DD-PBE0 on HSE06 geometries gives Os at the Si position (Os_{Si}) in 4H-SiC (P63mc) (4H polytype, charge -1, spin 1/2, on the hexagonal site of Si, about Cs symmetry, nucleus: Os with 4 C at 2.00 to 2.06 Å, part of the defect and with the most spin) a net spin on the atom (in its Voronoi cell) of 0.348 electrons.

r2SCAN on HSE06 geometries gives Ge at the Al position paired with La at the Al position (Ge_{Al}–La_{Al}) in α-Al2O3 (R-3c) (charge +2, spin 1/2, about C1 symmetry, nucleus: La with 11 O at 2.13 to 3.04 Å, part of the defect, 4.13 Å from the atom with the most spin) a net spin on the atom (in its Voronoi cell) of 0.034 electrons.

HSE predicts that Sr at the Hf position paired with Ta at the Hf position (Sr_{Hf}–Ta_{Hf}) in orthorhombic HfO2 (Pca21) (charge -2, spin 1/2, about C1 symmetry, nucleus: Hf with 7 O at 2.04 to 2.26 Å, 3.46 Å from the atom with the most spin) (remark: the electron may be partly the host's own) has a net spin on the atom (in its Voronoi cell) of 0.005 electrons and a net d spin on the atom (in its PAW sphere) of 0.004 electrons.

r2SCAN on HSE06 geometries predicts that W on Hf's site next to a vacancy of O in HfZrO4 (Pc) (polar orthorhombic phase, Hf and Zr in alternate (001) planes, charge +3, spin 1/2, on the O site with 2 Hf and 2 Zr at a mean 2.19 Å, about C1 symmetry, nucleus: W with 6 O at 1.81 to 2.13 Å, part of the defect and with the most spin) has a net spin on the atom (in its Voronoi cell) of 0.702 electrons.